Al7P5As2 (#160)
functional: MACE-MPA-0 (machine-learned potential)
elastic stiffness coefficient c44: 36.25 GPa
Poisson's ratio νH in the Hill approximation: 0.305
hardness (Vickers, empirical estimate): 6.208 GPa
aggregate compressional wave velocity VP: 7.325 km/s
aggregate shear-wave velocity VS: 3.877 km/s
ΘD (elastic): 464.7 K

Nb-Pt-Al compound NbPt2Al5 (#139)
functional: MACE-MPA-0 (machine-learned potential)
elastic stiffness coefficient c44: 73.57 GPa
Poisson's ratio νH in the Hill approximation: 0.295
aggregate compressional wave velocity VP: 5.220 km/s
aggregate shear-wave velocity VS: 2.816 km/s
ΘD (elastic): 377.7 K